Simulation summary

According to DFT-LDA, the (10-10) facet of Pd6SiSb2 (P-62m) (12.1 Å film) has an E_vac − EF of 4.83 eV.
At the r2SCAN meta-GGA level, the (100) facet of Ta2Co2Al (P4/mbm) (6.8 Å film) shows an E_vac − EF of 4.19 eV.
At the HISS level, the (100) facet of MgCoGe (P4/nmm) (13.4 Å film) shows an E_vac − EF of 4.21 eV.
According to v2-sregTM, the (010) facet of MgIrP (P2_1/c) (10.3 Å film) has an E_vac − EF of 4.46 eV.
At the TM level, the (001) facet of CuAl6 (I4/mmm) (13.4 Å film) (remark: doubtful) shows an E_vac − EF of 4.34 eV.
According to r2SCAN meta-GGA, the (11-20) facet of V2IrC (P6_3/mmc) (5.6 Å film) has an E_vac − EF of 4.28 eV.
At the HSE06 hybrid DFT level, the (100) facet of PtAu3In2 (C2/m) (19.0 Å film) shows an E_vac − EF of 4.42 eV.
At the vdW-DF3-opt1 level, the (111) facet of Ni2Si (Fm-3m) (9.1 Å film) shows an E_vac − EF of 4.86 eV. Experimentally, Ni2Si (Pnma) has a work function of 4.9 eV.
According to DFT (PBEsol), the (11-20) facet of Mn2ZnC (R-3m) (4.2 Å film) has an E_vac − EF of 4.19 eV.
According to r2SCAN meta-GGA, the (110) surface of Hf2TaAu (P4/mmm) (7.1 Å film) has an E_vac − EF of 4.23 eV.
According to MS1, a film, in (001) orientation, of PtCu2 (about 11 Å thick, with Fe for the outermost Cu) has an E_vac − EF of 4.94 eV.
According to r2SCAN+D3(BJ)-ATM, a 2D form of NbWMoSe6 (Cm) (1 layer) has an E_vac − EF of 5.48 eV.
According to TM, the (101) facet of PdAuAl4 (P4/mmm) (3.4 Å film) (remark: doubtful) has an E_vac − EF of 4.26 eV.
At the HSE06 hybrid DFT level, the (001) facet of TiNiP (Pnma) (10.3 Å film) shows an E_vac − EF of 3.68 eV.
At the DFT-LDA level, the (001) facet of CaNiGa2 (Cmcm) (17.2 Å film) shows an E_vac − EF of 4.28 eV.
At the TM level, the (110) facet of Heusler HfNi2Al (Fm-3m) (8.5 Å film) shows an E_vac − EF of 4.12 eV.